First-principles data

Task: estimate the r2SCAN+rVV10 result for LiSc₄O₅ (I4/m).
Answer: formation enthalpy -3.24 eV per atom